When Mn₅Co₃ (010) (Cmmm) is calculated with r2SCAN, the specific surface energy is 2.21 J m⁻².
We ran r2SCAN on marcasite ferrous disulfide (010) (Pnnm) (non-spin-polarized) and found that its specific surface energy is 1.39 J m⁻².
When CaRh₅As₃ (011) (Cmcm) is calculated with r2SCAN, the specific surface energy is 1.28 J m⁻².
When the (0001) surface of Rb6Au2Se (R-3m) is calculated with r2SCAN+rVV10, the specific surface energy is 0.06 J m⁻².
We ran r2SCAN+rVV10 on ordered CdPbSb₁.₅P₀.₅ (10-1) (C2) and found that its specific surface energy is 0.47 J m⁻².
When the (101) surface of Ca3ZrSi2O9 (P21/c) is calculated with r2SCAN, the specific surface energy is 1.12 J m⁻².
We ran r2SCAN on pyrite-type nickel diarsenide (111) (non-spin-polarized) and found that its specific surface energy is 1.13 J m⁻².
When CaLaCrTiO₆ (111) (Pc) is calculated with r2SCAN+U, the specific surface energy is 1.43 J m⁻².
When ZrMn₂ (21-30) (P6₃/mmc) is calculated with r2SCAN, the specific surface energy is 2.02 J m⁻².
We ran r2SCAN on the (211) surface of Ti4ZnGa5 (P4/m) and found that its specific surface energy is 1.56 J m⁻².
We ran r2SCAN+rVV10 on PbBi₄Te₇ (10-11) (P-3m1) (remark: perhaps lowered by a distortion) and found that its specific surface energy is 0.47 J m⁻².
When hafnium germanate (105) (I4₁/a) is calculated with r2SCAN+rVV10, the specific surface energy is 1.80 J m⁻².
We ran r2SCAN+rVV10 on POClF₂ (001) (Pnma) and found that its specific surface energy is 0.09 J m⁻².
When the (001) surface of Mn3Al5 (P4/mmm) is calculated with r2SCAN, the specific surface energy is 1.34 J m⁻².
We ran r2SCAN on ScTi₄N₅ (105) (Immm) and found that its specific surface energy is 1.46 J m⁻².
We ran r2SCAN on Hf₆NiAl₂ (0001) (P-62m) (non-spin-polarized) and found that its specific surface energy is 2.15 J m⁻².